First-principles data

Compound	Case	Theory	Remark	log10 of the surface reaction rate constant relative to the adsorbed state, k in s⁻¹, T = 250 °C
methylated amorphous SiO<sub>2</sub> with 2.8 Si-CH<sub>3</sub>/nm² and 1.4 OH/nm² (model of SiOCH)	reaction [CH3O3S]* + Ru(tmm)(CO)3 → [CH3O3S]Ru(tmm)(CO)2* + CO (Ru(tmm)(CO)3 = tricarbonyl(trimethylenemethane)ruthenium) at a full inhibitor layer of methanesulfonic acid (bound by MeSO3H + OH* → CH3SO3* + H2O; 0.7 per nm²), 1.45 nm² slab cell, gas phase at 10 Pa	transition-state theory on HSE06-D3(BJ)//r²SCAN+rVV10	not checked against measurements; an unconfirmed saddle; one patch of a glass that a learned potential made; the slab may have a lower form; with estimated vibrations	-5.6